Simulation summary

1. 3C-SiC (#216), Ag-on-Si substitution (Ag_Si), neutral defect with 3 unpaired electrons: PBEsol (remark: from a small supercell, whose images affect the defect strongly) Ag-C bond length (4 nearest C atoms) 2.11 Å, longitudinal force constant ΦL(Ag–C) for the 4 C atoms nearest to Ag 6.6 eV/Å²